DFT-r2SCAN predicts that ErAl2Ge2 (#164) has a ρ(300 K) of 17.0 μΩ cm.
PBEsol+SOC predicts that Hf2ZrN (#65) has a ρ(300 K) of 23.0 μΩ cm.
DFT-r2SCAN predicts that MoSi2-type Hf2Cu (#139) has a ρ(300 K) of 31.0 μΩ cm.
DFT-r2SCAN gives Y3As2S (#71) a ρ(300 K) of 17.0 μΩ cm.
DFT-r2SCAN gives TmNiGa (#62) a ρ(300 K) of 41.0 μΩ cm.
PBEsol+SOC predicts that Zr3RhIrIn3 (P-6) has a ρ(300 K) of 38.0 μΩ cm.
DFT-PBEsol predicts that EuRhSi3 (#107) has a ρ(300 K) of 25.0 μΩ cm.
PBEsol+SOC gives L12 Pt3In (Pm-3m) a ρ(300 K) of 30.0 μΩ cm.
PBEsol+SOC gives TiW7 (#229) a ρ(300 K) of 6.2 μΩ cm.
DFT-r2SCAN gives BaPtIn2 (#63) a ρ(300 K) of 29.0 μΩ cm.
When Au (fcc, Fm-3m) is measured, the resistivity is 2.3 μΩ cm (293 K). PBEsol+SOC gives dhcp Au a ρ(300 K) of 3.4 μΩ cm.
DFT-r2SCAN gives Zr2GeSiTe2 (#115) a ρ(300 K) of 19.0 μΩ cm.
PBEsol+SOC gives CaIrSi3 (I4mm) a ρ(300 K) of 32.0 μΩ cm.
DFT-r2SCAN predicts that Sc6InS4 (Cmcm) has a ρ(300 K) of 96.0 μΩ cm.
DFT-r2SCAN gives LaCuSn (#194) a ρ(300 K) of 33.0 μΩ cm.
DFT-PBEsol gives Mn3Fe8Si5 (#221) a ρ(300 K) of 190.0 μΩ cm.
DFT-r2SCAN predicts that YTiNi (#129) has a ρ(300 K) of 49.0 μΩ cm.
DFT-PBEsol gives MgMnPt6 (#123) a ρ(300 K) of 14.0 μΩ cm.
DFT-PBEsol gives TiFe4Ga (#216) a ρ(300 K) of 21.0 μΩ cm.
DFT-r2SCAN predicts that CsC8 (P6/mmm) has a ρ(300 K) of 13.0 μΩ cm.
DFT-r2SCAN predicts that SrSnP (#129) has a ρ(300 K) of 47.0 μΩ cm.
DFT-r2SCAN gives Y4Mg3In (#166) a ρ(300 K) of 48.0 μΩ cm.
In the lab, AuSn (P63/mmc) shows a resistivity of 8 μΩ cm (298 K). DFT-r2SCAN gives yuanjiangite (AuSn) a ρ(300 K) of 12.0 μΩ cm.
PBEsol+SOC predicts that Nb3Bi (#223) has a ρ(300 K) of 88.0 μΩ cm.